{"compound": "SrHOBr", "space_group": "P63mc, no. 186", "method": "MS-PBEl", "calculated band gap [eV]": 5.29}
{"compound": "Zr2S", "space_group": "P-3m1", "system": "(11-20) surface, 3.5 Å film", "method": "HISS", "calculated band gap [eV]": 0.00}
{"compound": "MoCr", "space_group": "Cmmm, no. 65", "method": "PBEsol", "calculated band gap [eV]": 0.00}
{"compound": "La2Ni2Sn(100) slab", "space_group": "P4/mbm, no. 127", "system": "thickness t = 11.2 Å", "method": "HSE12", "calculated band gap [eV]": 0.00}
{"compound": "Mg2Cd3S2Se3", "space_group": "Cm, no. 8", "method": "HSE06", "calculated band gap [eV]": 2.13}
{"compound": "PdAuIn2(110) slab", "space_group": "P4/mmm, no. 123", "system": "thickness t = 4.7 Å", "method": "HSE12", "calculated band gap [eV]": 0.00}
{"compound": "CrAl3", "system": "(0001) surface slab, approximately 9 Å thick", "method": "HSE12s", "calculated band gap [eV]": 0.00}
{"compound": "LaAgZn2(110) slab", "space_group": "Fm-3m, no. 225", "system": "thickness t = 12.1 Å", "method": "HSE06", "calculated band gap [eV]": 0.00}
{"compound": "KIrF6", "space_group": "R-3m", "system": "(11-20) surface, 3.8 Å film", "method": "PBEsol", "calculated band gap [eV]": 0.00}
{"compound": "GaAl4As3Sb2(100) slab", "space_group": "I-4m2, no. 119", "system": "thickness t = 6.2 Å", "method": "HSE06", "calculated band gap [eV]": 0.52}
{"compound": "Ag8In2Sn", "space_group": "C2/m", "system": "(001) surface, 12.7 Å film", "method": "HSE06", "calculated band gap [eV]": 0.00}
{"compound": "ScNbSi", "space_group": "P4/nmm, no. 129", "method": "r2SCAN-L", "calculated band gap [eV]": 0.00}
{"compound": "scheelite lithium yttrium tetrafluoride", "experiment": "band gap 10.0 eV (scheelite)", "method": "HISS", "calculated band gap [eV]": 11.47}
{"compound": "AlGeTe3", "space_group": "P-31m", "method": "r2SCAN", "calculated band gap [eV]": 1.40}
{"compound": "Ag2GeSTe2(010) slab", "space_group": "Cmc21, no. 36", "system": "thickness t = 7.3 Å", "method": "HSE06", "calculated band gap [eV]": 1.46}
{"compound": "MgSc3Au2(101) slab", "space_group": "P4/mmm, no. 123", "system": "thickness t = 13.0 Å", "method": "HISS", "calculated band gap [eV]": 0.00}
{"compound": "Fe3Sn", "system": "(10-10) surface slab, approximately 9 Å thick", "method": "HSE03", "calculated band gap [eV]": 0.00}
{"compound": "Ca2Pd2Cu", "system": "(100) surface slab, about 7 Å thick, orientation given in the ordered crystal's axes, with strontium in place of the outermost calcium", "method": "HSE06", "calculated band gap [eV]": 0.00}
{"compound": "TiVW", "space_group": "P4/nmm", "method": "HSE06", "calculated band gap [eV]": 0.00}
{"compound": "TiPdAu", "space_group": "I4mm", "system": "(100) surface, 8.3 Å film", "method": "HSE06", "calculated band gap [eV]": 0.00}
{"compound": "Hf2PtS3Se3", "space_group": "Cm, no. 8", "system": "2D sheet, 1L", "method": "HSE06+D3", "calculated band gap [eV]": 1.67}
{"compound": "ScHfP2", "space_group": "R-3m", "system": "(10-10) surface, 6.4 Å film", "method": "MS0", "calculated band gap [eV]": 0.00}
{"compound": "Au4Cu2Zn3(010) slab", "space_group": "C2/m, no. 12", "system": "thickness t = 7.6 Å", "method": "HSE06", "calculated band gap [eV]": 0.00}
{"compound": "Ba2SnP2", "space_group": "P21/c, no. 14", "method": "HSE06", "calculated band gap [eV]": 0.82}